Relaxed structures from a DFT study of these cases:
- a 2-atom Mg cluster on monolayer 1T-HfS2
- a single Mg adatom on monolayer 1T-HfS2
- a 3-atom Mg cluster on monolayer 1T-HfS2
- a 4-atom Mg cluster on monolayer 1T-HfS2
- a 5-atom Mg cluster on monolayer 1T-HfS2
- a 6-atom Mg cluster on monolayer 1T-HfS2

They can include metastable forms and reference structures, such as a clean host or a free molecule. Learned potentials proposed many of the starting structures, and made any amorphous part.

A slab (Hf16MgS32), relaxed in r2SCAN+rVV10:
49
Lattice="14.534 0 0 7.267 12.5868 0 0 0 21.4" pbc="T T F"
S 3.636 2.095 2
S 7.282 2.135 1.977
S 10.887 2.135 1.978
S 14.53 2.095 2.002
S 16.35 5.248 2
S 5.466 5.253 2.011
S 9.085 5.271 2.013
S 12.701 5.253 2.014
S 7.29 8.379 2.012
S 10.878 8.378 2.015
S 14.495 8.386 1.979
S 18.207 8.386 1.978
S 9.083 11.519 2.014
S 12.693 11.506 1.979
S 16.352 11.538 1.961
S 20.009 11.508 1.978
Hf 7.21 0.033 3.298
Hf 10.959 0.033 3.3
Hf 16.351 9.374 3.298
Hf 0.016 0.002 3.445
Hf 3.617 0.002 3.444
Hf 1.817 3.147 3.428
Hf 5.441 3.161 3.443
Hf 9.084 3.232 3.431
Hf 12.727 3.16 3.445
Hf 3.641 6.278 3.443
Hf 14.528 6.277 3.444
Hf 5.524 9.397 3.431
Hf 12.644 9.398 3.432
Hf 7.266 6.293 3.492
Hf 10.9 6.293 3.495
Hf 9.083 9.44 3.495
S 5.481 1.031 4.857
S 9.083 1.047 4.891
S 12.686 1.031 4.86
S 1.817 1.052 4.891
S 3.63 4.194 4.89
S 7.267 4.18 4.909
S 10.899 4.18 4.91
S 14.537 4.194 4.891
S 9.083 7.342 4.935
S 5.437 7.35 4.909
S 12.731 7.351 4.909
S 16.351 7.378 4.857
S 7.253 10.496 4.91
S 10.915 10.496 4.909
S 14.537 10.491 4.89
S 18.166 10.489 4.891
Mg 16.353 11.539 5.956

A slab (Hf16MgS32), relaxed in PBEsol:
49
Lattice="14.3895 0 0 7.1948 12.4617 0 0 0 21.1873" pbc="T T F"
S 7.21 2.115 1.937
S 10.777 2.115 1.937
S 14.35 8.302 1.937
S 18.027 8.302 1.937
S 12.566 11.392 1.937
S 16.188 11.423 1.923
S 19.811 11.392 1.936
S 3.603 2.074 1.956
S 14.384 2.074 1.956
S 5.413 5.203 1.97
S 8.993 5.224 1.969
S 12.573 5.202 1.97
S 16.188 5.198 1.956
S 7.223 8.292 1.968
S 10.764 8.292 1.968
S 8.993 11.403 1.97
Hf 7.14 0.032 3.272
Hf 10.847 0.032 3.272
Hf 16.188 9.283 3.272
Hf 0.017 0.002 3.41
Hf 3.58 0.002 3.41
Hf 1.799 3.115 3.389
Hf 5.386 3.129 3.41
Hf 12.601 3.129 3.41
Hf 8.993 3.201 3.393
Hf 3.604 6.215 3.41
Hf 14.383 6.215 3.41
Hf 5.47 9.303 3.393
Hf 12.516 9.303 3.393
Hf 7.195 6.231 3.461
Hf 10.792 6.231 3.461
Hf 8.993 9.346 3.461
S 5.426 1.021 4.834
S 12.561 1.021 4.834
S 16.188 7.304 4.834
S 1.799 1.044 4.864
S 8.993 1.053 4.862
S 7.195 4.138 4.883
S 10.791 4.138 4.883
S 3.592 4.151 4.864
S 14.395 4.151 4.864
S 5.382 7.278 4.883
S 8.993 7.269 4.912
S 12.605 7.278 4.883
S 7.18 10.392 4.883
S 10.806 10.392 4.883
S 14.377 10.377 4.862
S 18 10.377 4.862
Mg 16.188 11.423 5.927

A slab (Hf16MgS32), relaxed in rev-vdW-DF2:
49
Lattice="14.5171 0 0 7.2586 12.5722 0 0 0 21.3752" pbc="T T F"
S 16.332 11.525 1.937
S 3.633 2.092 1.982
S 7.273 2.138 1.96
S 10.874 2.138 1.961
S 14.513 2.093 1.983
S 5.462 5.249 1.999
S 12.685 5.249 2
S 16.331 5.243 1.982
S 9.073 5.269 2
S 7.285 8.367 2
S 10.862 8.366 2
S 14.473 8.373 1.96
S 18.191 8.373 1.96
S 9.074 11.504 1.999
S 12.673 11.491 1.96
S 19.991 11.491 1.961
Hf 7.202 0.033 3.286
Hf 10.944 0.033 3.287
Hf 16.332 9.364 3.286
Hf 0.017 0.003 3.441
Hf 3.612 0.003 3.441
Hf 1.815 3.143 3.421
Hf 5.432 3.156 3.44
Hf 9.073 3.229 3.431
Hf 12.714 3.156 3.441
Hf 3.635 6.269 3.44
Hf 14.511 6.269 3.441
Hf 5.518 9.386 3.431
Hf 12.628 9.386 3.43
Hf 7.258 6.286 3.496
Hf 10.888 6.286 3.496
Hf 9.073 9.429 3.496
S 5.477 1.029 4.864
S 9.073 1.044 4.888
S 12.669 1.028 4.865
S 1.815 1.053 4.901
S 3.624 4.188 4.9
S 7.257 4.173 4.921
S 10.888 4.173 4.922
S 14.522 4.188 4.901
S 5.428 7.342 4.921
S 12.718 7.342 4.921
S 16.332 7.372 4.864
S 7.244 10.486 4.921
S 10.903 10.486 4.921
S 14.52 10.478 4.888
S 18.143 10.478 4.888
S 9.073 7.334 4.95
Mg 16.332 11.524 5.996

A slab (Hf16Mg2S32), relaxed in r2SCAN+rVV10:
50
Lattice="14.534 0 0 7.267 12.5868 0 0 0 21.4" pbc="T T F"
S 7.242 8.372 1.944
S 10.961 8.378 1.945
S 9.107 11.582 1.887
S 3.628 2.147 2.004
S 7.276 2.122 2.02
S 10.916 2.121 2.02
S 14.575 2.149 2.015
S 5.42 5.247 2.022
S 12.764 5.25 2.018
S 9.103 5.264 2.033
S 14.573 8.377 2.018
S 18.146 8.365 2.021
S 12.763 11.541 1.952
S 16.363 11.53 2.011
S 19.964 11.538 1.956
S 16.368 5.252 2.061
Hf 9.088 9.428 3.197
Hf 3.663 0.008 3.32
Hf 14.487 0.019 3.311
Hf 7.265 0.002 3.425
Hf 10.88 0.018 3.447
Hf 7.223 6.247 3.408
Hf 10.954 6.265 3.436
Hf 12.759 9.417 3.404
Hf 19.922 9.417 3.383
Hf 5.443 3.127 3.463
Hf 9.087 3.147 3.462
Hf 12.714 3.153 3.485
Hf 16.343 3.193 3.495
Hf 14.529 6.287 3.52
Hf 18.146 6.282 3.525
Hf 16.333 9.445 3.487
S 7.296 10.481 4.794
S 10.861 10.481 4.812
S 1.812 0.979 4.921
S 5.415 1.012 4.875
S 9.073 1.04 4.895
S 12.74 1.006 4.874
S 3.631 4.175 4.944
S 7.254 4.211 4.9
S 10.891 4.204 4.91
S 5.47 7.365 4.898
S 9.075 7.398 4.864
S 12.685 7.363 4.913
S 14.501 10.49 4.892
S 18.189 10.483 4.886
S 14.519 4.178 4.951
S 16.34 7.351 4.957
Mg 9.085 11.491 6.259
Mg 8.817 8.778 6.989

A slab (Hf16Mg2S32), relaxed in r2SCAN+rVV10:
50
Lattice="14.534 0 0 7.267 12.5868 0 0 0 21.4" pbc="T T F"
S 5.494 5.243 1.893
S 16.317 5.23 1.944
S 7.288 8.43 1.948
S 3.622 2.081 1.956
S 7.328 2.103 2.014
S 14.499 2.091 2.017
S 9.124 5.214 2
S 12.707 5.22 2.024
S 10.92 8.386 2.016
S 14.561 8.398 2.039
S 18.178 8.453 1.95
S 12.745 11.539 2.022
S 9.08 11.552 2.008
S 16.373 11.563 2.026
S 19.989 11.58 2.014
S 10.914 2.106 2.055
Hf 18.155 6.298 3.205
Hf 5.439 3.096 3.315
Hf 7.287 6.317 3.32
Hf 16.297 3.103 3.384
Hf 14.472 6.278 3.417
Hf 9.081 9.438 3.421
Hf 19.986 9.486 3.399
Hf 10.903 12.559 3.443
Hf 10.897 -0.001 3.512
Hf 9.12 3.118 3.489
Hf 12.698 3.132 3.521
Hf 10.876 6.296 3.461
Hf 12.719 9.441 3.461
Hf 16.356 9.496 3.456
Hf 7.261 12.57 3.48
Hf 14.539 12.585 3.487
S 3.639 4.228 4.801
S 5.43 7.316 4.816
S 9.066 1.048 4.948
S 1.827 1.071 4.882
S 5.428 1.093 4.872
S 7.212 4.229 4.916
S 10.885 4.206 4.941
S 14.566 4.2 4.9
S 9.037 7.33 4.871
S 12.723 7.326 4.902
S 16.402 7.302 4.873
S 7.255 10.462 4.888
S 10.891 10.488 4.893
S 14.534 10.48 4.916
S 18.18 10.457 4.917
S 12.72 1.037 4.951
Mg 5.441 5.261 6.28
Mg 17.512 6.393 6.942

A slab (Hf16Mg2S32, net moment 0.1 μB), relaxed in r2SCAN+rVV10:
50
Lattice="14.534 0 0 7.267 12.5868 0 0 0 21.4" pbc="T T F"
S 10.901 2.183 1.925
S 18.168 8.329 1.879
S 16.29 11.535 1.874
S 20.046 11.535 1.874
S 3.633 2.075 2.038
S 7.269 2.124 1.996
S 14.533 2.125 1.996
S 5.481 5.236 2.009
S 16.32 5.236 2.009
S 9.111 5.28 2.045
S 12.691 5.279 2.045
S 7.356 8.38 2.003
S 14.445 8.38 2.003
S 10.901 8.407 2.123
S 9.115 11.492 2.057
S 12.687 11.491 2.058
Hf 10.901 0.024 3.138
Hf 5.471 9.386 3.268
Hf 16.331 9.386 3.267
Hf 0.027 0.021 3.36
Hf 7.24 0.021 3.359
Hf 9.087 3.197 3.439
Hf 12.715 3.196 3.441
Hf 3.633 6.274 3.404
Hf 3.633 0.004 3.507
Hf 5.449 3.152 3.458
Hf 16.35 3.152 3.458
Hf 7.269 6.288 3.486
Hf 14.531 6.287 3.485
Hf 10.901 6.294 3.561
Hf 9.103 9.425 3.564
Hf 12.697 9.423 3.563
S 18.168 10.491 4.671
S 9.145 0.993 4.822
S 12.655 0.992 4.824
S 5.422 7.395 4.842
S 16.378 7.395 4.842
S 1.772 1.042 4.902
S 5.495 1.042 4.9
S 3.634 4.212 4.889
S 7.274 4.181 4.913
S 10.9 4.154 4.936
S 14.526 4.182 4.914
S 7.144 10.521 4.935
S 14.657 10.521 4.933
S 9.054 7.335 4.985
S 12.747 7.335 4.985
S 10.9 10.506 4.996
Mg 16.592 11.584 6.356
Mg 19.741 11.585 6.362

A slab (Hf16Mg2S32), relaxed in r2SCAN+rVV10:
50
Lattice="14.534 0 0 7.267 12.5868 0 0 0 21.4" pbc="T T F"
S 7.231 8.359 1.941
S 10.939 8.356 1.949
S 9.084 11.573 1.902
S 3.612 2.139 2.006
S 7.26 2.11 2.018
S 10.908 2.111 2.02
S 14.554 2.139 2.007
S 5.417 5.241 2.022
S 12.746 5.244 2.029
S 9.087 5.259 2.03
S 14.559 8.363 2.013
S 18.14 8.362 2.009
S 12.749 11.53 1.958
S 16.35 11.524 2.009
S 19.953 11.534 1.955
S 16.35 5.25 2.055
Hf 9.083 9.434 3.211
Hf 3.675 0.013 3.32
Hf 14.488 0.015 3.323
Hf 7.278 0.001 3.437
Hf 10.886 0.003 3.441
Hf 7.222 6.265 3.422
Hf 10.946 6.269 3.439
Hf 12.764 9.417 3.399
Hf 19.933 9.418 3.389
Hf 5.449 3.143 3.471
Hf 12.718 3.147 3.476
Hf 9.085 3.151 3.453
Hf 16.35 3.202 3.481
Hf 14.539 6.296 3.516
Hf 18.159 6.295 3.515
Hf 16.349 9.443 3.478
S 7.299 10.48 4.807
S 10.87 10.486 4.812
S 1.819 0.99 4.916
S 5.422 1.018 4.869
S 9.086 1.049 4.893
S 12.748 1.016 4.873
S 3.637 4.184 4.941
S 7.268 4.209 4.904
S 10.901 4.206 4.911
S 14.533 4.182 4.944
S 5.474 7.373 4.907
S 9.078 7.401 4.873
S 12.698 7.372 4.912
S 16.353 7.358 4.948
S 14.512 10.492 4.889
S 18.194 10.489 4.887
Mg 9.095 11.521 6.277
Mg 8.906 8.804 6.969

A slab (Hf16Mg2S32), relaxed in r2SCAN+rVV10:
50
Lattice="14.534 0 0 7.267 12.5868 0 0 0 21.4" pbc="T T F"
S 7.272 8.398 1.94
S 3.628 2.115 2.023
S 7.272 2.109 2.004
S 10.93 2.113 2.009
S 14.551 2.125 2.026
S 5.413 5.244 1.982
S 9.133 5.242 1.972
S 12.757 5.24 2.015
S 16.339 5.236 2.03
S 10.946 8.38 1.961
S 14.547 8.377 2.017
S 18.151 8.359 1.983
S 12.725 11.546 2.002
S 16.364 11.541 2.004
S 9.09 11.587 1.974
S 20.015 11.583 1.988
Hf 7.271 6.233 3.284
Hf 9.13 9.466 3.296
Hf 19.932 9.473 3.294
Hf 3.641 0.005 3.446
Hf 7.266 0.001 3.432
Hf 10.889 0.016 3.447
Hf 14.535 0.07 3.447
Hf 5.448 3.126 3.45
Hf 9.094 3.128 3.442
Hf 10.962 6.259 3.418
Hf 18.099 6.253 3.433
Hf 12.726 9.445 3.437
Hf 16.331 9.449 3.446
Hf 1.813 3.138 3.503
Hf 12.716 3.144 3.5
Hf 14.526 6.293 3.499
S 9.063 7.343 4.845
S 1.808 1.024 4.92
S 5.445 1.04 4.897
S 9.071 1.043 4.895
S 12.705 1.026 4.914
S 3.637 4.204 4.914
S 7.261 4.235 4.858
S 10.873 4.204 4.906
S 14.524 4.192 4.946
S 5.46 7.347 4.873
S 12.684 7.345 4.909
S 16.357 7.342 4.91
S 7.257 10.46 4.875
S 10.855 10.459 4.864
S 14.522 10.486 4.894
S 18.19 10.463 4.858
Mg 7.265 8.387 6.083
Mg 8.464 7.581 8.689

A slab (Hf16Mg2S32, net moment 0.9 μB), relaxed in r2SCAN+rVV10:
50
Lattice="14.534 0 0 7.267 12.5868 0 0 0 21.4" pbc="T T F"
S 10.902 2.097 1.936
S 3.633 2.079 2.02
S 7.237 2.071 1.973
S 14.564 2.069 1.978
S 5.453 5.242 2.006
S 16.349 5.242 2.005
S 9.091 5.284 1.972
S 12.709 5.283 1.973
S 7.284 8.401 2.023
S 10.896 8.416 2.022
S 14.517 8.4 2.018
S 18.168 8.394 2.005
S 9.101 11.524 2.026
S 12.695 11.526 2.021
S 16.313 11.526 1.973
S 20.023 11.527 1.977
Hf 9.042 3.171 3.296
Hf 12.759 3.172 3.3
Hf 18.167 12.538 3.299
Hf 1.827 3.148 3.445
Hf 5.438 3.149 3.445
Hf 3.635 6.294 3.436
Hf 7.261 6.303 3.446
Hf 14.541 6.302 3.442
Hf 10.9 6.355 3.433
Hf 5.455 9.43 3.447
Hf 16.346 9.428 3.444
Hf 7.321 12.555 3.441
Hf 14.479 12.555 3.433
Hf 3.631 0 3.495
Hf 9.082 9.439 3.502
Hf 12.716 9.438 3.492
S 1.801 1.057 4.912
S 5.469 1.056 4.91
S 9.102 1.06 4.861
S 12.696 1.063 4.873
S 3.636 4.199 4.893
S 7.306 4.173 4.859
S 10.902 4.175 4.862
S 14.499 4.177 4.857
S 5.451 7.342 4.894
S 9.087 7.32 4.914
S 12.715 7.324 4.908
S 16.353 7.343 4.891
S 7.25 10.501 4.917
S 10.904 10.49 4.939
S 14.549 10.5 4.908
S 18.166 10.531 4.858
Mg 10.898 2.1 6.135
Mg 10.33 2.355 9.048

A slab (Hf16Mg2S32, net moment 0.8 μB), relaxed in r2SCAN+rVV10:
50
Lattice="14.534 0 0 7.267 12.5868 0 0 0 21.4" pbc="T T F"
S 7.264 8.394 1.938
S 3.618 2.108 2.024
S 7.265 2.101 2.007
S 10.917 2.106 2.017
S 14.538 2.118 2.025
S 5.409 5.232 1.979
S 9.119 5.229 1.965
S 12.743 5.23 2.012
S 16.335 5.231 2.023
S 10.932 8.37 1.965
S 14.537 8.374 2.016
S 18.141 8.363 1.98
S 12.715 11.541 2.007
S 16.353 11.538 2.007
S 9.073 11.581 1.981
S 19.996 11.577 1.983
Hf 7.267 6.243 3.295
Hf 9.127 9.464 3.296
Hf 19.94 9.464 3.305
Hf 7.267 0.001 3.438
Hf 10.894 0.009 3.446
Hf 14.534 0.065 3.445
Hf 5.445 3.137 3.45
Hf 9.088 3.136 3.44
Hf 10.957 6.26 3.415
Hf 18.111 6.26 3.441
Hf 12.73 9.442 3.44
Hf 16.339 9.441 3.445
Hf 3.64 0.01 3.451
Hf 1.818 3.147 3.501
Hf 12.718 3.146 3.491
Hf 14.536 6.293 3.491
S 9.071 7.35 4.845
S 1.816 1.03 4.918
S 5.452 1.048 4.897
S 12.715 1.033 4.913
S 9.081 1.05 4.892
S 3.649 4.206 4.917
S 7.269 4.24 4.861
S 10.884 4.211 4.904
S 14.529 4.197 4.939
S 12.696 7.348 4.903
S 5.469 7.352 4.875
S 16.363 7.351 4.911
S 7.267 10.463 4.879
S 10.865 10.464 4.859
S 14.531 10.488 4.892
S 18.199 10.468 4.861
Mg 7.265 8.387 6.112
Mg 8.386 7.354 8.663

A slab (Hf16Mg2S32, net moment 0.6 μB), relaxed in r2SCAN+rVV10:
50
Lattice="14.534 0 0 7.267 12.5868 0 0 0 21.4" pbc="T T F"
S 5.514 5.21 1.9
S 16.288 5.208 1.899
S 18.17 8.463 1.9
S 3.633 2.098 2.009
S 7.303 2.084 2.014
S 14.498 2.085 2.014
S 9.111 5.22 2.016
S 12.688 5.22 2.014
S 7.264 8.389 2.014
S 10.899 8.383 2.025
S 14.534 8.391 2.008
S 9.076 11.541 2.025
S 12.725 11.543 2.026
S 16.357 11.576 2.014
S 19.977 11.573 2.015
S 10.899 2.097 2.05
Hf 3.632 6.293 3.084
Hf 5.496 3.114 3.399
Hf 16.306 3.113 3.4
Hf 7.316 6.269 3.405
Hf 14.483 6.271 3.399
Hf 16.345 9.496 3.398
Hf 19.988 9.495 3.405
Hf 10.9 0.016 3.5
Hf 9.098 3.138 3.501
Hf 12.701 3.137 3.5
Hf 10.899 6.297 3.481
Hf 9.087 9.442 3.455
Hf 12.713 9.443 3.454
Hf 7.27 12.584 3.481
Hf 10.901 12.582 3.454
Hf 14.532 12.585 3.485
S 3.635 4.27 4.806
S 5.384 7.304 4.817
S 16.416 7.307 4.804
S 9.079 1.046 4.944
S 12.725 1.046 4.941
S 1.823 1.076 4.9
S 5.445 1.077 4.901
S 7.239 4.21 4.891
S 10.902 4.204 4.942
S 14.562 4.212 4.889
S 9.06 7.334 4.902
S 12.744 7.334 4.9
S 7.248 10.473 4.902
S 10.902 10.49 4.905
S 14.556 10.47 4.901
S 18.166 10.458 4.891
Mg 18.164 6.291 6.241
Mg 17.543 6.004 9.118

A slab (Hf16Mg2S32), relaxed in PBEsol:
50
Lattice="14.3895 0 0 7.1948 12.4617 0 0 0 21.1873" pbc="T T F"
S 17.987 8.239 1.829
S 16.123 11.425 1.844
S 19.851 11.425 1.844
S 10.792 2.16 1.882
S 3.598 2.051 1.996
S 7.196 2.103 1.955
S 14.389 2.103 1.955
S 5.432 5.18 1.958
S 9.024 5.231 1.994
S 12.561 5.231 1.993
S 16.153 5.18 1.958
S 7.293 8.297 1.954
S 14.292 8.297 1.954
S 9.025 11.375 2.022
S 12.559 11.375 2.023
S 10.792 8.33 2.082
Hf 10.792 0.023 3.119
Hf 5.418 9.29 3.232
Hf 16.167 9.29 3.231
Hf 0.027 0.021 3.336
Hf 7.167 0.021 3.335
Hf 5.395 3.121 3.422
Hf 16.189 3.121 3.421
Hf 8.997 3.168 3.402
Hf 12.587 3.168 3.402
Hf 3.597 6.211 3.355
Hf 7.198 6.226 3.443
Hf 14.387 6.225 3.443
Hf 3.597 0.004 3.479
Hf 10.792 6.236 3.523
Hf 9.011 9.33 3.54
Hf 12.573 9.33 3.539
S 17.987 10.362 4.63
S 9.056 0.999 4.804
S 12.528 0.999 4.804
S 5.367 7.317 4.811
S 16.217 7.317 4.81
S 1.753 1.035 4.881
S 5.442 1.035 4.881
S 7.203 4.143 4.883
S 10.792 4.118 4.906
S 14.381 4.142 4.882
S 3.597 4.174 4.859
S 7.076 10.41 4.917
S 14.508 10.41 4.917
S 8.961 7.255 4.959
S 12.623 7.255 4.959
S 10.792 10.403 4.975
Mg 16.436 11.464 6.294
Mg 19.537 11.465 6.296

A slab (Hf16Mg2S32), relaxed in rev-vdW-DF2:
50
Lattice="14.5171 0 0 7.2586 12.5722 0 0 0 21.3752" pbc="T T F"
S 10.888 2.185 1.907
S 18.147 8.311 1.855
S 16.267 11.523 1.854
S 20.026 11.523 1.854
S 3.63 2.072 2.022
S 7.259 2.126 1.98
S 14.517 2.126 1.98
S 5.478 5.228 1.991
S 16.298 5.228 1.991
S 9.102 5.276 2.03
S 12.673 5.275 2.03
S 7.355 8.367 1.985
S 14.421 8.367 1.984
S 9.108 11.475 2.044
S 12.668 11.475 2.044
S 10.888 8.4 2.115
Hf 10.888 0.023 3.129
Hf 5.464 9.375 3.258
Hf 16.312 9.375 3.257
Hf 0.028 0.02 3.352
Hf 7.231 0.02 3.352
Hf 9.076 3.194 3.439
Hf 12.699 3.194 3.439
Hf 3.629 6.267 3.393
Hf 3.629 0.005 3.506
Hf 5.443 3.148 3.455
Hf 16.333 3.148 3.454
Hf 7.26 6.281 3.482
Hf 14.515 6.28 3.482
Hf 10.888 6.29 3.563
Hf 9.089 9.414 3.572
Hf 12.686 9.413 3.572
S 18.146 10.469 4.659
S 9.136 0.992 4.828
S 12.64 0.992 4.828
S 5.414 7.387 4.848
S 16.362 7.387 4.848
S 1.768 1.04 4.911
S 5.491 1.04 4.911
S 3.629 4.209 4.898
S 7.266 4.177 4.923
S 10.888 4.152 4.948
S 14.51 4.177 4.923
S 7.131 10.51 4.942
S 14.644 10.51 4.942
S 9.041 7.323 5
S 12.735 7.324 5
S 10.888 10.496 5.01
Mg 16.598 11.573 6.393
Mg 19.694 11.574 6.395

A slab (Hf16Mg2S32), relaxed in PBEsol:
50
Lattice="14.3895 0 0 7.1948 12.4617 0 0 0 21.1873" pbc="T T F"
S 14.414 2.05 1.938
S 7.17 2.051 1.935
S 10.793 2.077 1.919
S 9.004 5.227 1.935
S 12.581 5.227 1.936
S 16.154 11.415 1.935
S 19.822 11.416 1.937
S 3.597 2.058 1.972
S 5.4 5.19 1.957
S 16.184 5.189 1.958
S 7.211 8.318 1.97
S 10.793 8.334 1.971
S 14.373 8.317 1.971
S 17.987 8.313 1.957
S 9.015 11.412 1.973
S 12.568 11.411 1.972
Hf 8.949 3.141 3.282
Hf 12.635 3.142 3.283
Hf 17.986 12.41 3.282
Hf 1.811 3.117 3.409
Hf 5.383 3.117 3.407
Hf 3.597 6.231 3.394
Hf 7.187 6.242 3.406
Hf 14.397 6.241 3.408
Hf 10.792 6.299 3.395
Hf 5.401 9.334 3.408
Hf 16.183 9.334 3.408
Hf 7.254 12.427 3.399
Hf 14.33 12.428 3.394
Hf 3.597 0 3.458
Hf 8.993 9.346 3.454
Hf 12.591 9.346 3.456
S 8.994 1.038 4.85
S 7.224 4.137 4.837
S 14.36 4.137 4.838
S 17.986 10.419 4.837
S 1.785 1.046 4.884
S 5.411 1.046 4.882
S 12.589 1.039 4.856
S 3.598 4.158 4.864
S 10.793 4.154 4.851
S 5.393 7.267 4.864
S 8.993 7.253 4.881
S 12.59 7.253 4.882
S 16.192 7.267 4.864
S 7.181 10.392 4.883
S 10.792 10.384 4.908
S 14.403 10.394 4.881
Mg 10.794 2.077 6.064
Mg 10.191 2.341 8.964

A slab (Hf16Mg2S32, net moment 0.4 μB), relaxed in rev-vdW-DF2:
50
Lattice="14.5171 0 0 7.2586 12.5722 0 0 0 21.3752" pbc="T T F"
S 10.89 2.095 1.919
S 3.629 2.077 2.003
S 7.228 2.068 1.956
S 14.547 2.066 1.961
S 5.447 5.236 1.989
S 16.33 5.236 1.989
S 9.08 5.278 1.955
S 12.694 5.277 1.956
S 7.275 8.391 2.006
S 10.883 8.406 2.005
S 14.501 8.391 2.001
S 18.147 8.384 1.988
S 9.091 11.511 2.009
S 12.681 11.513 2.004
S 16.294 11.512 1.956
S 20 11.513 1.96
Hf 9.031 3.167 3.292
Hf 12.744 3.168 3.296
Hf 18.145 12.523 3.295
Hf 1.825 3.145 3.441
Hf 5.432 3.145 3.441
Hf 3.63 6.286 3.432
Hf 7.252 6.295 3.442
Hf 10.887 6.348 3.429
Hf 14.524 6.295 3.438
Hf 5.449 9.419 3.443
Hf 16.328 9.417 3.44
Hf 7.312 12.54 3.436
Hf 14.462 12.54 3.429
Hf 3.627 0 3.49
Hf 9.072 9.428 3.498
Hf 12.701 9.427 3.487
S 1.799 1.056 4.921
S 5.462 1.055 4.919
S 9.092 1.059 4.869
S 12.681 1.062 4.882
S 3.632 4.194 4.902
S 7.298 4.168 4.868
S 10.889 4.17 4.871
S 14.482 4.172 4.866
S 5.444 7.333 4.903
S 9.077 7.312 4.923
S 12.7 7.316 4.917
S 16.334 7.334 4.9
S 7.242 10.489 4.925
S 10.891 10.478 4.948
S 14.532 10.488 4.917
S 18.145 10.519 4.867
Mg 10.886 2.098 6.142
Mg 10.318 2.352 9.052

A slab (Hf16Mg3S32, net moment 1.9 μB), relaxed in r2SCAN+rVV10:
51
Lattice="14.534 0 0 7.267 12.5868 0 0 0 21.4" pbc="T T F"
S 9.101 11.548 1.742
S 3.693 2.199 1.917
S 14.505 2.196 1.908
S 7.208 8.306 1.925
S 10.971 8.316 1.908
S 12.835 11.538 1.916
S 19.881 11.529 1.926
S 16.364 5.321 1.981
S 14.608 8.364 1.981
S 18.104 8.354 1.993
S 5.455 5.245 2.065
S 12.723 5.248 2.056
S 16.354 11.542 2.066
S 7.279 2.105 2.166
S 10.901 2.099 2.16
S 9.085 5.245 2.159
Hf 3.686 0.029 3.091
Hf 14.483 0.027 3.084
Hf 9.082 9.381 3.086
Hf 16.349 3.263 3.342
Hf 12.817 9.38 3.343
Hf 19.878 9.378 3.345
Hf 5.439 3.199 3.531
Hf 12.727 3.198 3.515
Hf 7.212 6.272 3.526
Hf 10.948 6.279 3.515
Hf 14.549 6.302 3.505
Hf 18.15 6.298 3.521
Hf 16.346 9.422 3.521
Hf 18.12 12.549 3.527
Hf 14.574 12.551 3.531
Hf 9.084 3.148 3.608
S 1.81 1.021 4.7
S 7.293 10.504 4.687
S 10.874 10.498 4.699
S 5.278 0.948 4.948
S 12.881 0.952 4.942
S 3.565 4.165 4.932
S 14.582 4.17 4.923
S 5.433 7.399 4.936
S 12.719 7.396 4.923
S 9.082 7.533 4.942
S 14.473 10.445 4.932
S 18.208 10.446 4.936
S 9.078 1.005 5.02
S 7.227 4.213 5.02
S 10.939 4.218 5.004
S 16.338 7.335 4.977
Mg 9.074 9.705 6.257
Mg 7.488 12.448 6.254
Mg 10.663 12.449 6.259

A slab (Hf16Mg3S32), relaxed in r2SCAN+rVV10:
51
Lattice="14.534 0 0 7.267 12.5868 0 0 0 21.4" pbc="T T F"
S 20.042 11.58 1.827
S 10.925 2.159 1.939
S 7.348 8.348 1.924
S 18.128 8.334 1.918
S 7.242 2.103 2.011
S 14.575 2.142 1.983
S 9.127 5.278 2.025
S 12.721 5.277 2.048
S 10.942 8.371 2.047
S 14.496 8.366 2.03
S 9.129 11.539 2.003
S 12.713 11.528 2.039
S 16.298 11.531 1.955
S 3.641 2.109 2.062
S 16.336 5.246 2.051
S 5.461 5.272 2.071
Hf 5.456 9.448 3.13
Hf 10.906 0.006 3.235
Hf 0.026 0.019 3.359
Hf 9.056 3.151 3.377
Hf 12.739 3.156 3.399
Hf 9.108 9.422 3.433
Hf 16.317 9.423 3.378
Hf 14.508 12.574 3.448
Hf 3.63 0.002 3.491
Hf 1.819 3.144 3.501
Hf 5.444 3.151 3.491
Hf 7.305 6.285 3.466
Hf 10.908 6.318 3.521
Hf 14.52 6.288 3.515
Hf 18.129 6.281 3.455
Hf 12.714 9.44 3.519
S 18.213 10.493 4.73
S 12.676 0.991 4.831
S 7.186 10.462 4.801
S 1.76 1.016 4.914
S 5.456 1.039 4.923
S 9.145 1.026 4.859
S 3.625 4.214 4.935
S 7.285 4.186 4.903
S 14.493 4.162 4.929
S 9.054 7.356 4.934
S 16.358 7.378 4.907
S 5.443 7.462 4.89
S 10.864 10.477 4.926
S 14.568 10.484 4.901
S 10.882 4.124 4.968
S 12.707 7.333 4.979
Mg 10.895 2.021 6.43
Mg 19.947 9.576 6.418
Mg 19.051 12.092 7.681

A slab (Hf16Mg3S32), relaxed in r2SCAN+rVV10:
51
Lattice="14.534 0 0 7.267 12.5868 0 0 0 21.4" pbc="T T F"
S 16.35 5.21 1.93
S 14.468 8.353 1.869
S 18.233 8.353 1.869
S 12.686 11.555 1.93
S 16.35 11.614 1.869
S 20.013 11.555 1.93
S 3.657 2.111 2.017
S 14.508 2.112 2.016
S 7.306 2.186 2.047
S 10.856 2.188 2.046
S 5.546 5.235 2.047
S 12.62 5.236 2.045
S 7.322 8.308 2.046
S 10.844 8.311 2.045
S 9.084 11.508 2.016
S 9.082 5.244 2.157
Hf 16.35 9.44 3.07
Hf 7.226 0.071 3.306
Hf 10.941 0.074 3.306
Hf 3.674 6.223 3.306
Hf 14.49 6.224 3.308
Hf 5.535 9.438 3.306
Hf 12.635 9.436 3.308
Hf 0.017 0.01 3.435
Hf 3.618 0.007 3.436
Hf 1.816 3.13 3.436
Hf 5.441 3.142 3.515
Hf 12.724 3.145 3.514
Hf 9.085 9.447 3.514
Hf 9.084 3.19 3.621
Hf 7.305 6.271 3.621
Hf 10.864 6.272 3.62
S 16.351 7.368 4.742
S 14.556 10.476 4.742
S 18.147 10.477 4.741
S 5.481 1.004 4.889
S 12.689 1.006 4.886
S 1.818 1.05 4.899
S 3.61 4.245 4.889
S 14.558 4.245 4.889
S 7.215 10.486 4.887
S 10.955 10.485 4.889
S 9.085 0.909 4.967
S 7.235 4.177 5.042
S 10.934 4.177 5.041
S 5.329 7.413 4.968
S 9.084 7.38 5.041
S 12.839 7.412 4.97
Mg 17.958 8.513 6.247
Mg 16.351 11.296 6.247
Mg 14.746 8.514 6.251
